Calculated properties

Q: What does HSEsol give for Ge38BiSb7I8 (R3)?
A: The magnetization M is 0.00 μB/atom.

Q: What does r2SCAN+rVV10 give for Sn₂PbAs₂ (R3̄m, no. 166)?
A: The magnetization M is 0.00 μB/atom.

Task: estimate the r2SCAN result for Co₅Fe₆Mn (Cmmm, no. 65).
Answer: magnetization M 2.44 μB/atom

Q: What does r2SCAN give for antifluorite Rh₂As?
A: The magnetization M is 0.00 μB/atom.

Task: estimate the r2SCAN result for In₂Ag₂Te₃S (C2, no. 5).
Answer: magnetization M 0.00 μB/atom

Q: What does r2SCAN give for ZnK₂Ge₂O₆ (C222₁, no. 20)?
A: The magnetization M is 0.00 μB/atom.

Task: estimate the r2SCAN result for GaNb₅C₂ (Immm, no. 71).
Answer: magnetization M 0.00 μB/atom

Task: estimate the r2SCAN+rVV10 result for Y₃AsSe₂ (Immm, no. 71).
Answer: magnetization M 0.00 μB/atom

Q: What does r2SCAN give for Ho₂PbTe₄ (P2/m, no. 10) (remark: 4f moments left out)?
A: The magnetization M is 0.00 μB/atom.

Q: What does r2SCAN+rVV10 give for Bi₂Au₂Ca₃ (Cmmm, no. 65)?
A: The magnetization M is 0.00 μB/atom.

Q: What does r2SCAN give for Hg₃AsO₇B (Pna2₁, no. 33)?
A: The magnetization M is 0.00 μB/atom.

Q: What does r2SCAN+rVV10 give for Ti5Pd (P4/mmm)?
A: The magnetization M is 0.00 μB/atom.

Task: estimate the r2SCAN result for Ti₃SrN (P4/mmm, no. 123).
Answer: magnetization M 0.00 μB/atom

Task: estimate the r2SCAN result for InAu₂Mg₇ (I4/mmm, no. 139).
Answer: magnetization M 0.00 μB/atom

Q: What does r2SCAN+U give for brownmillerite tetracalcium aluminoferrite?
A: The magnetization M is 0.00 μB/atom.

Q: What does r2SCAN give for InAg₅Ca₁₂ (Immm, no. 71)?
A: The magnetization M is 0.00 μB/atom.

Q: What does r2SCAN give for Hg15Cd16MnO16Se16 (P1) (remark: the magnetic order is undecided)?
A: The magnetization M is 0.08 μB/atom.

Q: What does r2SCAN give for MgRh2Si (Fm-3m)?
A: The magnetization M is 0.00 μB/atom.

Q: What does r2SCAN+U give for Ba₃CdCr₄P₈O₃₂ (P1, no. 1) (remark: the magnetic order is undecided)?
A: The magnetization M is 0.17 μB/atom.

Q: What does r2SCAN+rVV10 give for NiHg₁₂Mg₃Se₁₆ (Fmm2, no. 42)?
A: The magnetization M is 0.00 μB/atom.

Q: What does r2SCAN give for Ga₃V₁₂C₈ (P6₃/mcm, no. 193)?
A: The magnetization M is 0.00 μB/atom.

Task: estimate the r2SCAN result for Zn₉Cu₂Y (I4₁/amd, no. 141).
Answer: magnetization M 0.00 μB/atom

Q: What does r2SCAN give for MoW₇ (R3̄m, no. 166)?
A: The magnetization M is 0.00 μB/atom.

Q: What does r2SCAN give for Ni₃O₈ (R3̄, no. 148)?
A: The magnetization M is 0.36 μB/atom.

Q: What does PBEsol give for VNi47Ge16 (I4/mmm)?
A: The magnetization M is 0.00 μB/atom.

Task: estimate the HSE06 result for Nb₄GaIn₃Bi₈O₂₈ (P2/m, no. 10).
Answer: magnetization M 0.00 μB/atom

Task: estimate the r2SCAN result for Si2Te (I4/mmm).
Answer: magnetization M 0.00 μB/atom

Task: estimate the r2SCAN result for Rb2TiO(P2O7) (Pnma).
Answer: magnetization M 0.00 μB/atom

Q: What does r2SCAN+rVV10 give for AlKRb₂P₂ (Ibam, no. 72)?
A: The magnetization M is 0.00 μB/atom.

Q: What does HSE06 give for Ga₂Ca₃O₆ (I4/mmm, no. 139)?
A: The magnetization M is 0.00 μB/atom.

Task: estimate the r2SCAN+rVV10 result for Na₆Si₂Se₇ (C2/c, no. 15).
Answer: magnetization M 0.00 μB/atom

Q: What does rev-vdW-DF2 give for neodymium tritelluride (NdTe₃) (Cmcm, no. 63) (remark: 4f moments left out)?
A: The magnetization M is 0.00 μB/atom.